{"compound": "amorphous InGaZnO4 of low density (4.75 g/cm³)", "system": "Ga atom (bonded to 5 O; 3.50 Å from the defect) at interstitial H (charge -1; as H on metal; nearest metals Zn at 1.6 Å, In at 2.1 Å, Zn at 2.1 Å, Ga at 3.0 Å and In at 3.2 Å)", "method": "r²SCAN", "remark": "not checked against measurements; a learned potential made the glass; usually not the lowest form at this charge; without the cell's charged background, about 0.2 eV higher per unit of positive charge; with the core hole its sign may differ", "Ga 1s binding energy shift in the initial-state approximation, relative to the Ga mean in the pristine film [eV]": 0.02, "initial-state Ga 1s core-level binding energy shift relative to the same atom in the defect-free structure [eV]": -0.31}